Calculated properties

r²SCAN+rVV10 predicts that MoCr4Zn (F-43m) has an enthalpy of formation of 0.29 eV/atom.